When the elementary step MoHI3* + * → MoI3* + H* on Mo(110) is calculated with rev-vdW-DF2 (remark: this method puts whole depositions too far uphill; a bond is so stretched that an adsorbate may be little more than its pieces), the reaction energy (each species adsorbed separately) is -0.13 eV. When the reaction H2O* → OH* + H* on Al/Rh-terminated RhAl(110) is calculated with r²SCAN+rVV10//rev-vdW-DF2 (remark: not checked against measurements), the reaction energy (each species adsorbed separately) is -0.76 eV. We ran rev-vdW-DF2 on the reaction NbCp(CO)* → Nb(Cp)* + CO* on Si-terminated NbSi2(10-12) (remark: this method puts whole depositions too far uphill; the surface itself rearranges) and found that its reaction energy (each species adsorbed separately) is -0.18 eV. When the reaction O-H* + Ge2H6 → O-GeH3* + GeH4 on amorphous SiO2 with 4.1 OH per nm² (1.45 nm² cell) is calculated with rev-vdW-DF2//r²SCAN+rVV10 (remark: not checked against measurements; one patch of a glass that a learned potential made; the slab has a lower form), the reaction energy (from the separated reactants to the adsorbed products) is -0.38 eV, the reaction energy (from the separated reactants to the separated products) is -0.07 eV and the desorption energy of the gaseous product is 0.31 eV. We ran r²SCAN+rVV10 on the reaction BH2* → BH* + H* (decomposition of an adsorbed fragment; the group's H moves to a surface Ge atom that is three or more bonds from its site, and its B atom bonds to a surface Ge atom that is bonded to its site) at the two atoms of one dimer (Ge-BH2 and Ge-H) on otherwise clean Si(001)-2×1, with its top layer of Ge (2.36 nm² cell) (remark: not checked against measurements; the surface rearranged as it relaxed) and found that its reaction energy is 0.49 eV and its reaction energy (to the product, at the best site found) is -0.38 eV. When the dissociation of adsorbed CH3CHCH2 into adsorbed CH3CHCH and adsorbed H on the Ru/Si-terminated (110) surface of CsCl-type RuSi is calculated with optB88-vdW//rev-vdW-DF2 (remark: not checked against measurements), the reaction energy (each species adsorbed separately) is 0.32 eV. When CH3CCH2* → CH2CCH2* + H* on the Al-terminated θ-CuAl2(001) surface is calculated with rev-vdW-DF2 (remark: not checked against measurements), the reaction energy (each species adsorbed separately) is 0.50 eV. When the reaction Al(Me-amd)(CH3)2* → Al(CH3)2* + Me-amd* on Ru(10-11) (Me-amd: N,N'-dimethylacetamidinate) is calculated with RPBE//rev-vdW-DF2 (remark: this method puts whole depositions too far uphill), the reaction energy (each species adsorbed separately) is -0.59 eV. We ran RPBE//rev-vdW-DF2 on the loss of one F atom from adsorbed SiF2CH3 to the Ni/Si-terminated NiSi(111) surface, leaving SiFCH3* and F* (remark: not checked against measurements) and found that its reaction energy (each species adsorbed separately) is -0.29 eV. We ran r²SCAN+rVV10 on the reaction O-H* + O-Si(OEt)3* → (O)2Si(OEt)2* + EtOH (later ligand exchange; following O-H* + Si(OEt)4 → O-Si(OEt)3* + EtOH; the grafted Si is bonded to one O of the surface) on OH-terminated α-Al2O3(0001) with a bridging-OH coverage of 15.3 per nm² (1.37 nm² supercell) (remark: not checked against measurements) and found that its reaction energy (to the separated products) is 1.10 eV, its reaction energy (to the separated products, at the best site found) is 1.04 eV, its reaction energy (to the adsorbed products, before desorption) is 0.37 eV and its desorption energy of the gaseous product is 0.73 eV. When the reaction ZnCl2* → ZnCl* + Cl* on Co(0001) is calculated with rev-vdW-DF2 (remark: this method puts whole depositions too far uphill), the reaction energy (each species adsorbed separately) is -0.66 eV. We ran r²SCAN+rVV10 on the reaction [C4H9S]* + MoO2Cl2 → Cl* + [C4H9S]MoO2Cl at a full inhibitor layer of butanethiol (bound by BuSH + OH* → C4H9S* + H2O; 4.1 per nm²) on Mo native oxide, modeled as a-MoO3 with 4.1 OH/nm² (surface cell area 1.46 nm²) (remark: not checked against measurements; one patch of a glass that a learned potential made) and found that its reaction energy (from the separated reactants to the separated products) is 1.51 eV. We ran r²SCAN+rVV10 on the reaction C5H13O2Si* → C3H7* + C2H6O2Si* at a full inhibitor layer of trimethoxy(propyl)silane (bound by Si(nPr)(OMe)3 → SiC5H13O2* + CH3O*; 1.3 per nm²) on bare C54 TiSi2(001) surface (surface cell area 1.57 nm²) (remark: this method missed its lab check on layers' densities and losses; other bonds change too; the products may lie far above their lowest places; the slab has a lower form) and found that its reaction energy (to the adsorbed products) is 0.93 eV. We ran r²SCAN+rVV10 on the etch step (*Si)SiF3 → *SiF + SiF2(g) (SiF2 leaving; once the site has reacted with 2 HF) on Si(111) capped by a monolayer of H, one on each topmost Si (1.15 nm² supercell) (remark: this method missed its lab check on desorption) and found that its reaction energy (to the separated products) is 2.18 eV and its desorption energy of the gaseous product is 0.40 eV. When the reaction H2O* → OH* + H* on Rh(111) precovered with 7.9 O per nm² (1.01 nm² cell) is calculated with RPBE//rev-vdW-DF2 (remark: not checked against measurements; the layer rearranges into a higher form than its reference, and a lower one may exist; the search may have missed a lower arrangement of the layer), the reaction energy (each species adsorbed separately) is 1.21 eV. We ran RPBE//rev-vdW-DF2 on the elementary step CCO* + * → CO* + C* on Ni(111) (remark: not checked against measurements) and found that its reaction energy (each species adsorbed separately) is 0.00 eV. We ran ωB97M-V//r²SCAN+rVV10 on the reaction Si(nPr)(OMe)3 → Si(nPr)(OMe)2* + OMe* (Si(nPr)(OMe)3 = trimethoxy(propyl)silane) on hydroxylated monoclinic ZrO2(-111), with 4.5 bridging OH per nm² (1.33 nm² cell) (remark: not checked against measurements) and found that its reaction energy (from the separated reactants to the adsorbed products) is -1.98 eV. When the etch step Cl2(g) → 2 Cl (each on 1 Zr) (Cl2 breaking its Cl-Cl bond) on unpassivated ZrN(100) surface (1.36 nm² supercell) is calculated with rev-vdW-DF2//r²SCAN+rVV10 (remark: not checked against measurements; its electronic state is in doubt), the reaction energy (from the separated reactants to the product) is -6.31 eV. When dissociation of adsorbed Al(CH3)2ClI into Al(CH3)2Cl* and I* on Al-terminated Al3Ta(110) is calculated with r²SCAN+rVV10//rev-vdW-DF2 (remark: this method puts whole depositions too far uphill), the reaction energy (each species adsorbed separately) is -0.49 eV. When I transfer from Al(Me-amd)I* to the Al/Ir-terminated IrAl(110) surface to give Al(Me-amd)* and I* (Me-amd: N,N'-dimethylacetamidinate) is calculated with rev-vdW-DF2 (remark: this method puts whole depositions too far uphill), the reaction energy (each species adsorbed separately) is -0.31 eV. When dissociation of adsorbed SiCl3CH3 into SiCl2CH3* and Cl* on Si-terminated CoSi2(111) is calculated with RPBE//rev-vdW-DF2 (remark: not checked against measurements), the reaction energy (each species adsorbed separately) is -0.09 eV. When the reaction Si-N + HF → Si-F + H-N of one molecule with one Si-N bond in SiOCN (amorphous, 11 at% H, model formula Si40O40N18C10H14) (one bond of length 1.75 Å, chosen for low product energy, between the attacked Si (bound to 2 O and 2 N) and the departing N (bound to 3 Si, at 125° and 126° to the bond)) is calculated with PBE0-D3(BJ) on r²SCAN+rVV10 geometries (remark: the same calculation in r2SCAN+rVV10 missed its lab check on reaction energies; the glass is a bond-switching model), the reaction energy (from the free gas and the empty glass, negative if favourable) is -1.58 eV. When the reaction Si-C + NH3 → Si-NH2 + H-C of one molecule with one Si-C bond in a-SiCN:H with 39 at.% H (modeled as Si36N22C28H54) (one representative site, d(Si–C) = 1.85 Å, attacked Si bound to 1 N + 3 C, leaving C to 1 H + 3 Si, ∠Si–C–X = 104°, 111°, 116°) is calculated with rev-vdW-DF2 on r²SCAN+rVV10 geometries (remark: the same calculation in r2SCAN+rVV10 missed its lab check on reaction energies; the glass is a bond-switching model; other bonds change too), the reaction energy (from the free gas and the empty glass, negative if favourable) is 1.73 eV. When the reaction Mo((CH3)3CN)* → Mo* + (CH3)3CN* on Mo/N-terminated β-Mo2N(001) is calculated with RPBE//rev-vdW-DF2 (remark: this method puts whole depositions too far uphill; the program warned about an electronic state), the reaction energy (each species adsorbed separately) is 0.61 eV. We ran PBE0-D3(BJ) on r²SCAN+rVV10 geometries on the reaction Ga-O + H2O → Ga-OH + H-O of one molecule with one Ga-O bond in Ga2O3 with an amorphous structure (minimum encountered when sampling such bonds) (remark: the same calculation in r2SCAN+rVV10 missed its lab check on reaction energies; a learned potential made the glass; the search is unsure in glasses with a metal; the attacked bond doesn't fully break) and found that its reaction energy (from the free gas and the empty glass, negative if favourable) is -1.13 eV. When the reaction Al(N(CH3)2)2(Cp)* → Al(N(CH3)2)2* + (Cp)* on Al-terminated RuAl(100) is calculated with r²SCAN+rVV10//rev-vdW-DF2 (remark: this method puts whole depositions too far uphill), the reaction energy (each species adsorbed separately) is 0.22 eV. We ran r²SCAN+rVV10//rev-vdW-DF2 on CH2CHC_ads → CH2_ads + CHC_ads on the Co/Si-terminated (100) face of CoSi (areal density of preadsorbed Si = 15.4 nm⁻²) (supercell area of 1.17 nm²) (remark: not checked against measurements; the surface itself rearranges; the slab's lower magnetic state isn't used) and found that its reaction energy (each species adsorbed separately) is -0.20 eV. When the reaction HN(CH3)2* → N(CH3)2* + H* on Al/Ni-terminated NiAl(110) is calculated with RPBE//rev-vdW-DF2 (remark: not checked against measurements), the reaction energy (each species adsorbed separately) is 0.64 eV. When the reaction N-H* + MoCl5 → N-MoCl4* + HCl at a full inhibitor layer of pinacolborane (bound by HBpin + H* → BC6H12O2* + H2; 1.7 per nm²) on amorphous Si3N4 surface with 4.3 NH2 nm⁻² and 4.3 NH nm⁻² (surface cell area 1.16 nm²) is calculated with HSE06-D3(BJ)//r²SCAN+rVV10 (remark: not checked against measurements; its edge-sharing tetrahedra may be unusually reactive; one patch of a glass that a learned potential made; other bonds change too; the slab has a lower form), the reaction energy (from the separated reactants to the adsorbed products) is -1.23 eV and the reaction energy (from the separated reactants to the separated products) is -0.60 eV. When the reaction HCl* → Cl* + H* on Si-terminated tetragonal MoSi2(112) precovered with 4.8 Si per nm² (supercell area of 1.24 nm²) is calculated with optB88-vdW//rev-vdW-DF2 (remark: not checked against measurements; an adsorbed state may be short-lived), the reaction energy (each species adsorbed separately) is -1.66 eV. When the reaction Rh(cyclo[CCHCHCHCH])(C2H4)2* → Rh(C2H4)2* + cyclo[CCHCHCHCH]* on Si-terminated MnP-type RhSi(011) (axes b < a < c) is calculated with optB88-vdW//rev-vdW-DF2 (remark: this method puts whole depositions too far uphill), the reaction energy (each species adsorbed separately) is -0.42 eV. We ran rev-vdW-DF2 on dissociation of adsorbed SiFI3 into SiFI2* and I* on Si-terminated NiSi2(111) (remark: not checked against measurements) and found that its reaction energy (each species adsorbed separately) is -1.15 eV.